DFT results

methylated a-SiO2 slab modeling SiOCH, bearing 2.8 Si-CH3 groups and 1.4 OH groups per nm², reaction O-H* + SiMe2(nOct)(NMe2) → O-SiMe2(nOct)* + HNMe2 (SiMe2(nOct)(NMe2) = (dimethylamino)dimethyl(octyl)silane), A = 2.90 nm² per cell
functional: r²SCAN+rVV10
remark: one patch of a glass that a learned potential made; the slab may have a lower form
length of the new Si-O bond in the product: 1.66 Å

beta-Ga2O3 [C2/m], Li on Ga's site, on the Ga site with 4 O neighbours at a mean 1.84 Å, net spin 3 μB at charge +1 and 2 μB at charge 0, in a metastable form at charge 0
functional: HISS
remark: the spin is unsure; such values missed their lab check
emission width at 0 K (electron capture at charge +1): 0.57 eV

hydroxylated m-HfO2(001) with 7.6 bridging OH groups per nm², reaction O-H* + Ti(OiPr)4 → O-Ti(OiPr)3* + iPrOH (first ligand exchange), A = 1.06 nm² per surface cell
functional: HSE06-D3(BJ)//r²SCAN+rVV10
remark: r2SCAN+rVV10 missed its lab check on barriers; a lower path may exist
overall barrier (largest rise from any state to a later one, desorption included): 0.58 eV

TiSi [Pnma]
functional: r2SCAN
remark: not checked against measurements; uses lower magnetic states in which it wasn't relaxed
Schottky defect formation energy per formula unit (defects far apart): 4.63 eV
antisite pair formation energy (defects far apart): 7.07 eV
Ti Frenkel pair formation energy (defects far apart): 8.43 eV
Si Frenkel pair formation energy (defects far apart): 6.69 eV

clean Pt(111) surface, full inhibitor layer of trimethoxy(propyl)silane (bound by Si(nPr)(OMe)3 → SiC6H15O3* + ½ H2), inhibitor coverage 1.8 nm⁻² (molecules), 1.67 nm² cell
functional: r²SCAN+rVV10
mean length of the C-Pt bonds to the surface: 2.09 Å
mean Bader charge of a molecule's largest adsorbed fragment: -0.05 e
change in the cell's dipole moment from the uninhibited surface (positive if its positive end points outward): 1.95 e Å

amorphous GaZnO_x (Ga/Zn = 5/1), Ga atom (bonded to 4 O; 3.77 Å from the defect) at an O vacancy holding one H (charge -1; as H on metal; the missing O was bonded to 2 Ga and 2 Zn; nearest metals Ga at 1.4 Å, Ga at 1.7 Å, Ga at 2.1 Å, Ga at 3.0 Å and Ga at 3.6 Å)
functional: r2SCAN
remark: not checked against measurements; a learned potential made the glass; metals trap two of the electrons, and in HSE06 such forms are almost never as stable as charge +1; without the cell's charged background, about 0.2 eV higher per unit of positive charge; with the core hole its sign may differ
initial-state Ga 1s binding-energy shift (relative to its element's mean in the defect-free film): -0.24 eV
initial-state Ga 1s binding-energy shift (relative to the same atom without the defect): 0.14 eV

Si2N2O [Cmc21], vacancy–vacancy complex (VSi–VO), charge -3, spin 1/2, about C1 symmetry, nucleus: N with 2 Si at 1.61 to 1.62 Å, 3.77 Å from the atom with the most spin
functional: r²SCAN on HSE06 geometries
quadrupole coupling eQVzz/h of ¹⁴N: -1.09 MHz
net spin on the atom (in its Voronoi cell): 0.015 electrons

isolated Ru adatom on V(110)
functional: r²SCAN+rVV10
remark: this method missed its lab check on metal adatoms; the slab's magnetism may be an artefact
adsorption energy from the free atom (negative if bound): -6.509 eV

AlMe2(OiPr) adsorbed on bare Ir(111), coverage 0.98 × 10¹⁴ cm⁻², molecular state
functional: rev-vdW-DF2
remark: partly dissociated, with a bond stretched by over 18%
shortest bond from adsorbate Al to surface Ir: 2.48 Å

gas-phase reaction AuMe3(N2) → AuMe3 + N2
functional: PBE0-D3(BJ)
Au-N distance to the leaving ligand in the reactant: 2.133 Å
total Wiberg-Mayer bond order to the leaving ligand: 0.23
relaxed force constant of the bond that breaks: 72 N/m
Bader charge on the leaving ligand in the reactant: 0.02 e
electronic dissociation energy to unrelaxed fragments: 47 kJ/mol

p(2×2) asymmetric-dimer model of clean Ge(100), recoil ejection of Ge from the surface, kick along the outward normal to the Ge atom, which has 3 Ge-Ge bonds to the surface and is outermost, 1.28 nm² cell at 0 K
functional: HSE06 on r²SCAN geometries
remark: the same calculation in r2SCAN missed its lab check on differences between elements' cohesive energies
frozen-atom removal energy (to take neutral Ge far away with every atom frozen): 5.24 eV

amorphous InGaZnO_x (In/Ga/Zn molar ratio 1/1/2), Zn atom (bonded to 4 O; 3.77 Å from the defect) at an O vacancy (charge +2; the missing O was bonded to 1 Ga and 2 Zn; nearest metals Zn at 1.9 Å, Zn at 2.1 Å, Ga at 2.6 Å, Ga at 3.1 Å and Zn at 3.2 Å)
functional: LAK on r²SCAN geometries
remark: such values missed their lab check; a learned potential made the glass
quadrupole coupling C_Q of ⁶⁷Zn: 28.0 MHz

amorphous InGaZnO_x (In/Ga/Zn molar ratio 1/3/6), O atom (bonded to 1 Ga and 2 Zn at 1.80 to 1.91 Å), defect-free, melt-quenched sample 3
functional: HSE06 on r²SCAN geometries
remark: such values missed their lab check; a learned potential made the glass
quadrupole coupling C_Q of ¹⁷O: 3.99 MHz

aqueous-phase oxidation of SiF3-GeH3 (a cluster representing SiGe) at the Si-Ge bond by the HO2⁻ ion, 3 additional explicit water molecules, 1 M etchant, stepwise oxidation
functional: ωB97M-V/C-PCM//B3LYP-D4
remark: this method missed its lab check
Gibbs energy of the reactant complex relative to the separated reactants (25 °C): 17.0 kJ/mol
Gibbs energy of the intermediate relative to the separated reactants (adduct, 25 °C): -65.6 kJ/mol
Gibbs energy of the second transition state relative to the separated reactants (Ge-O forms, Si-Ge breaks, O-O breaks and H transfer, 25 °C): -22.8 kJ/mol
Gibbs energy of the product complex relative to the separated reactants (25 °C): -534.2 kJ/mol

amorphous InGaZnO4 (a-InGaZnO4), Zn atom (bonded to 4 O at 1.93 to 2.06 Å), defect-free, melt-quenched sample 8
functional: HSE06 on r²SCAN geometries
remark: such values missed their lab check; a learned potential made the glass; the sign means little, as η is near 1
quadrupole coupling C_Q of ⁶⁷Zn: 26.5 MHz

C_Cl defect in a free-standing BiOCl monolayer
functional: r²SCAN+rVV10 with spin–orbit coupling
remark: the same atoms are lower as another defect; one charge is never the lowest in HSE06 (negative U); such values missed their lab check
transition level above valence band (0/-1): 1.63 eV
transition level below conduction band (0/-1): 1.21 eV
transition level relative to the vacuum level (0/-1): -6.10 eV

Ti2AlN [P63/mmc], vacancy-mediated migration of Mo, occupying the Al lattice site, associated with a missing Al atom
functional: optB86b-vdW on r²SCAN geometries
remark: the same calculation in r2SCAN missed its lab check
activation energy of diffusion at a fixed vacancy concentration: 0.85 eV

amorphous TiO2 with 4.1 OH per 100 Å² of surface, reaction butanal → C4H7O* + H* (as an enolate), A = 1.46 nm² per cell
functional: optB88-vdW//r²SCAN+rVV10
remark: r2SCAN+rVV10 missed its lab check on barriers; one patch of a glass that a learned potential made
activation barrier (from the adsorbed state): 1.14 eV
transition-state energy (relative to the separated reactants): -0.10 eV

Nd in place of Al at the 180° domain wall on (10-10) in wurtzite AlN, the zigzag inversion boundary IDB*, charge 0, one defect per 93 Å² of wall, wall moving held flat
functional: PBEsol on r²SCAN+rVV10 geometries
remark: not checked against measurements
barrier for the wall to step through the defect (easier direction): 3.105 eV
barrier for the wall to step through the defect (harder direction): 3.183 eV
highest overall climb for the wall to pass the defect (easier direction): 3.202 eV
highest overall climb for the wall to pass the defect (harder direction): 3.235 eV
barrier for the same area of wall without the defect: 2.868 eV

PdSi [Pnma], off-stoichiometric, +0.2 at.% Si
functional: RPBE + transition-state theory with r²SCAN vibrations
remark: the same calculation in r2SCAN missed its lab check on diffusion in compounds; a lower path may exist
Arrhenius activation energy at 300 °C of the net-transport (not tracer) diffusivity of Si (along b): 1.12 eV
log10 of the net-transport (not tracer) diffusivity of Si in cm²/s at 100 °C (along b): -22.5
log10 of the net-transport (not tracer) diffusivity of Si in cm²/s at 300 °C (along b): -17.3
log10 of the net-transport (not tracer) diffusivity of Si in cm²/s at 400 °C (along b): -15.7

Ruddlesden-Popper form of Sr5Ti4O13, stress-free, space group Ccce, the ideal Ruddlesden-Popper cell's axes a ≤ b
functional: r²SCAN+rVV10
lattice constant a: 3.893 Å
lattice constant b: 3.893 Å
lattice constant c: 35.887 Å
volume per formula unit: 271.91 Å³

amorphous WO3 with an OH density of 4.1 nm⁻², as a model of native W oxide, HfCl4 adsorbed, A = 1.46 nm² per cell
functional: r²SCAN+rVV10
remark: one patch of a glass that a learned potential made
change in the cell's dipole moment on adsorption (positive if its positive end points outward): -0.94 e Å
zero-point correction to the adsorption energy: 0.01 eV
harmonic entropy of adsorption (250 °C, 1 bar): -180 J/(mol K)

magnesium- and zirconium-codoped wurtzite GaN, with 16.7% and 16.7% of cation sites occupied, respectively, (0001) film, -2% epitaxial strain, one Ga32Mg8Zr8N48 SQS supercell, single-domain state
functional: r²SCAN+rVV10
remark: this method missed its lab check
piezoelectric constant d33,f of a clamped film (along its normal): 4.35 pm/V

mono-F-terminated Si(100)-(2×1) (one F bonded to each dimer atom), etch step (*Si)GeF3 + *Si-F → *Si + *Si + GeF4(g) (GeF4 leaving, with a neighbour's F; once the site has reacted with 2 F2; Ge in place of the reacting Si atom), surface area of 1.18 nm² per cell
functional: transition-state theory on r²SCAN+rVV10
remark: this method missed its lab check on barriers
log10 of the rate constant of crossing the barrier in s⁻¹ (25 °C): -28.0
log10 of the rate constant of crossing the barrier in s⁻¹ (250 °C): -10.1
log10 of the rate constant of crossing the barrier in s⁻¹ (600 °C): -0.6